First-principles data

r2SCAN+rVV10 predicts that NiZrSe5 in Pmn21 has a largest atomic moment of 1.19 μB, a magnetisation of 0.00 T, a size of the spin polarisation at Fermi level of 0.00 % and a lead of parallel spins over the best other order of -130 meV per magnetic atom.
r2SCAN+rVV10 predicts that Cu$_{3}$Ga$_{2}$P$_{4}$ in P-42m has an energy of formation of -0.10 eV per atom.
PBEsol gives NbCoGe in P4/nmm an energy of formation of -0.50 eV per atom.
r2SCAN+rVV10 gives dicopper tin trisulfide (Cu$_{2}$SnS$_{3}$) in Cc a shear modulus of 29 GPa and a Young's modulus of 77 GPa.
r2SCAN+rVV10 predicts that Lu3O4 in P-1 has a density of 9.52 g/cm³, an energy above competing phases of 45 meV/atom and a cohesive energy of 7.28 eV/atom.
PBEsol predicts that the (31-2) surface of MoTc2B2 in C2/m has a surface energy of 2.95 J/m².
r2SCAN predicts that MgFeAg$_{2}$ in Pmma (remark: the magnetic order is undecided) has a net moment of 0.69 μB per atom.
r2SCAN predicts that BaW$_{2}$O$_{7}$ in P2$_{1}$/c has an energy of formation of -2.60 eV per atom.
HSE06 gives Cs$_{2}$PtI$_{4}$Cl$_{2}$ in C2/m a computed band gap of 1.50 eV.
r2SCAN+U gives Cu3FeO6 in Ibca a bulk modulus of 170 GPa.
r2SCAN gives BaV$_{2}$Sb$_{2}$ in Pmm2 a net moment of 0.00 μB per atom.
r2SCAN predicts that YMnZr$_{2}$N$_{4}$ in R3m has a bulk modulus of 191 GPa.
r2SCANh gives Ba$_{4}$Sm$_{4}$Zn$_{4}$Mn$_{2}$Fe$_{2}$O$_{21}$ in P-4m2 (remark: 4f moments left out) a largest atomic moment of 3.69 μB, a magnetisation of 0.00 T and a lead of parallel spins over the best other order of -16 meV per magnetic atom.
r2SCAN predicts that Cu$_{2}$SiO$_{3}$ in C2 has an energy of formation of -1.72 eV per atom.
r2SCAN predicts that Y$_{2}$TiN$_{2}$ in P-3m1 has a volume of 15.8 Å³ per atom.
r2SCAN predicts that Co$_{3}$NiSn$_{2}$ in P3 has a density of 8.51 g/cm³, an energy above competing phases of 81 meV/atom, a cohesive energy of 4.21 eV/atom and a states at Fermi level of 0.56 per eV per atom.
HSE06 gives Li$_{3}$AlSiO$_{4}$(CO$_{3}$) in P-1 a computed least direct gap of 7.40 eV and a density of 2.66 g/cm³.
r2SCAN+rVV10 gives Ti$_{3}$NbP$_{5}$ in P2$_{1}$/m an energy of formation of -1.08 eV per atom.
r2SCAN+U predicts that MnTiIrO6 in P21/c has an energy of formation of -2.05 eV per atom.
r2SCAN+rVV10 predicts that MnFeXeF$_{8}$ in P2/m has a density of 3.45 g/cm³, an energy above competing phases of 64 meV/atom, a cohesive energy of 3.59 eV/atom and a states at Fermi level of 0.00 per eV per atom.
r2SCAN gives a (100) slab of InGe$_{14}$As in F-43m a surface energy of 0.88 J/m².
r2SCAN predicts that XA-type V$_{2}$FeAl has a density of 5.87 g/cm³, an energy above competing phases of 42 meV/atom, a cohesive energy of 4.63 eV/atom and a states at Fermi level of 0.07 per eV per atom.
r2SCAN predicts that Ti2VCo3H5 in P4/nmm has a density of 6.01 g/cm³, an energy above competing phases of 36 meV/atom, a cohesive energy of 3.94 eV/atom and a states at Fermi level of 0.37 per eV per atom.
r2SCAN+rVV10 gives Pt3CuSnGe3 in Pm a net moment of 0.00 μB per atom.